| Formula | Case | Theory | Remark | Result |
|---|---|---|---|---|
| isolated Ne⁰–La⁰ atom pair | lowest electronic state found, head-on collision, by centre-of-mass energy | scalar-relativistic r2SCAN | not checked against measurements | closest-approach distance at 300 eV 0.744 angstrom; closest-approach distance at 1000 eV 0.508 angstrom; closest-approach distance at 3000 eV 0.3402 angstrom |
| an isolated pair of neutral H and Al atoms | lowest electronic state found, head-on collision, by centre-of-mass energy | scalar-relativistic PBE0 | not checked against measurements | closest-approach distance at 1000 eV 0.1048 angstrom |
| an isolated pair of neutral O and Au atoms | lowest electronic state found, head-on collision, by centre-of-mass energy | scalar-relativistic Hartree-Fock | not checked against measurements | closest-approach distance at 1 eV 1.702 angstrom; closest-approach distance at 3 eV 1.558 angstrom; closest-approach distance at 10 eV 1.355 angstrom; closest-approach distance at 30 eV 1.150 angstrom; closest-approach distance at 100 eV 0.910 angstrom; closest-approach distance at 300 eV 0.698 angstrom |
| isolated Se⁰–Cd⁰ atom pair | lowest electronic state found, head-on collision, by centre-of-mass energy | scalar-relativistic CCSD(T) | not checked against measurements | closest-approach distance at 1 eV 1.956 angstrom; closest-approach distance at 3 eV 1.834 angstrom; closest-approach distance at 10 eV 1.627 angstrom; closest-approach distance at 30 eV 1.393 angstrom; closest-approach distance at 100 eV 1.126 angstrom; closest-approach distance at 300 eV 0.899 angstrom |
| an isolated pair of neutral F and Sc atoms | lowest electronic state found, head-on collision, by centre-of-mass energy | scalar-relativistic Hartree-Fock | not checked against measurements | closest-approach distance at 1000 eV 0.377 angstrom; closest-approach distance at 3000 eV 0.2311 angstrom |
| an isolated pair of neutral Na and Pb atoms | lowest electronic state found, head-on collision, by centre-of-mass energy | scalar-relativistic CCSD(T) | not checked against measurements; lacks spin-orbit coupling, which matters here | closest-approach distance at 1 eV 2.101 angstrom; closest-approach distance at 3 eV 1.912 angstrom; closest-approach distance at 10 eV 1.616 angstrom; closest-approach distance at 30 eV 1.329 angstrom; closest-approach distance at 100 eV 1.043 angstrom |
| isolated Ir⁰–Pt⁰ atom pair | lowest electronic state found, head-on collision, by centre-of-mass energy | scalar-relativistic ωB97M-V | not checked against measurements | closest-approach distance at 1000 eV 0.779 angstrom; closest-approach distance at 3000 eV 0.589 angstrom |
| isolated Se⁰–Os⁰ atom pair | lowest electronic state found, head-on collision, by centre-of-mass energy | scalar-relativistic r2SCAN | not checked against measurements | closest-approach distance at 300 eV 0.916 angstrom; closest-approach distance at 1000 eV 0.679 angstrom; closest-approach distance at 3000 eV 0.503 angstrom |
| an isolated pair of neutral Si and K atoms | lowest electronic state found, head-on collision, by centre-of-mass energy | scalar-relativistic Hartree-Fock | not checked against measurements | closest-approach distance at 1 eV 2.266 angstrom; closest-approach distance at 3 eV 2.049 angstrom; closest-approach distance at 10 eV 1.607 angstrom; closest-approach distance at 30 eV 1.272 angstrom; closest-approach distance at 100 eV 0.962 angstrom; closest-approach distance at 300 eV 0.664 angstrom |
| an isolated pair of neutral V and Cs atoms | lowest electronic state found, head-on collision, by centre-of-mass energy | scalar-relativistic ωB97M-V | not checked against measurements | closest-approach distance at 1000 eV 0.617 angstrom; closest-approach distance at 3000 eV 0.437 angstrom |
| an isolated pair of neutral Zn and Mo atoms | lowest electronic state found, head-on collision, by centre-of-mass energy | scalar-relativistic CCSD(T) | not checked against measurements | closest-approach distance at 1000 eV 0.609 angstrom; closest-approach distance at 3000 eV 0.4328 angstrom |
| an isolated pair of neutral V and W atoms | lowest electronic state found, head-on collision, by centre-of-mass energy | scalar-relativistic r2SCAN | not checked against measurements; r2SCAN's free V atom has a configuration that isn't the lowest in CCSD(T); lacks spin-orbit coupling, which matters here | closest-approach distance at 1 eV 1.577 angstrom; closest-approach distance at 3 eV 1.514 angstrom; closest-approach distance at 10 eV 1.396 angstrom; closest-approach distance at 30 eV 1.243 angstrom; closest-approach distance at 100 eV 1.035 angstrom |
| isolated Cs⁰–Au⁰ atom pair | lowest electronic state found, head-on collision, by centre-of-mass energy | scalar-relativistic PBE0 | not checked against measurements | closest-approach distance at 1 eV 2.134 angstrom; closest-approach distance at 3 eV 2.018 angstrom; closest-approach distance at 10 eV 1.807 angstrom; closest-approach distance at 30 eV 1.566 angstrom; closest-approach distance at 100 eV 1.285 angstrom; closest-approach distance at 300 eV 1.038 angstrom |
| an isolated pair of neutral Ne and Ca atoms | lowest electronic state found, head-on collision, by centre-of-mass energy | scalar-relativistic CCSD(T) | not checked against measurements | closest-approach distance at 1 eV 2.014 angstrom; closest-approach distance at 3 eV 1.709 angstrom; closest-approach distance at 10 eV 1.418 angstrom; closest-approach distance at 30 eV 1.141 angstrom; closest-approach distance at 100 eV 0.817 angstrom; closest-approach distance at 300 eV 0.594 angstrom |
| isolated C⁰–As⁰ atom pair | lowest electronic state found, head-on collision, by centre-of-mass energy | scalar-relativistic MP2 | not checked against measurements | closest-approach distance at 1000 eV 0.371 angstrom; closest-approach distance at 3000 eV 0.2262 angstrom |
| isolated S⁰–Y⁰ atom pair | lowest electronic state found, head-on collision, by centre-of-mass energy | scalar-relativistic ωB97M-V | not checked against measurements | closest-approach distance at 1 eV 1.732 angstrom; closest-approach distance at 3 eV 1.675 angstrom; closest-approach distance at 10 eV 1.538 angstrom; closest-approach distance at 30 eV 1.323 angstrom; closest-approach distance at 100 eV 1.043 angstrom; closest-approach distance at 300 eV 0.782 angstrom |
| isolated Li⁰–Ir⁰ atom pair | lowest electronic state found, head-on collision, by centre-of-mass energy | scalar-relativistic CCSD(T) | not checked against measurements | closest-approach distance at 300 eV 0.535 angstrom; closest-approach distance at 1000 eV 0.3528 angstrom; closest-approach distance at 3000 eV 0.2213 angstrom |
| isolated Ne⁰–Xe⁰ atom pair | lowest electronic state found, head-on collision, by centre-of-mass energy | scalar-relativistic ωB97M-V | the same calculation in r2SCAN missed its lab check on noble gases' repulsion below 80 eV | closest-approach distance at 1000 eV 0.509 angstrom; closest-approach distance at 3000 eV 0.3377 angstrom |
| isolated Mn⁰–Ta⁰ atom pair | lowest electronic state found, head-on collision, by centre-of-mass energy | scalar-relativistic PBE0 | not checked against measurements; lacks spin-orbit coupling, which matters here | closest-approach distance at 1 eV 1.659 angstrom; closest-approach distance at 3 eV 1.559 angstrom; closest-approach distance at 10 eV 1.408 angstrom; closest-approach distance at 30 eV 1.242 angstrom; closest-approach distance at 100 eV 1.032 angstrom |
| isolated Co⁰–Re⁰ atom pair | lowest electronic state found, head-on collision, by centre-of-mass energy | scalar-relativistic Hartree-Fock | not checked against measurements | closest-approach distance at 300 eV 0.852 angstrom; closest-approach distance at 1000 eV 0.645 angstrom; closest-approach distance at 3000 eV 0.4692 angstrom |
| an isolated pair of neutral Y and Te atoms | lowest electronic state found, head-on collision, by centre-of-mass energy | scalar-relativistic PBE0 | not checked against measurements | closest-approach distance at 1000 eV 0.702 angstrom; closest-approach distance at 3000 eV 0.4954 angstrom |
| isolated Si⁰–S⁰ atom pair | lowest electronic state found, head-on collision, by centre-of-mass energy | scalar-relativistic Hartree-Fock | not checked against measurements | closest-approach distance at 1 eV 1.523 angstrom; closest-approach distance at 3 eV 1.474 angstrom; closest-approach distance at 10 eV 1.353 angstrom; closest-approach distance at 30 eV 1.169 angstrom; closest-approach distance at 100 eV 0.882 angstrom; closest-approach distance at 300 eV 0.627 angstrom |
| isolated Ag⁰–Lu⁰ atom pair | lowest electronic state found, head-on collision, by centre-of-mass energy | scalar-relativistic r2SCAN | not checked against measurements | closest-approach distance at 1000 eV 0.718 angstrom; closest-approach distance at 3000 eV 0.530 angstrom |
| isolated Mg⁰–Ta⁰ atom pair | lowest electronic state found, head-on collision, by centre-of-mass energy | scalar-relativistic Hartree-Fock | not checked against measurements | closest-approach distance at 300 eV 0.761 angstrom; closest-approach distance at 1000 eV 0.538 angstrom; closest-approach distance at 3000 eV 0.3712 angstrom |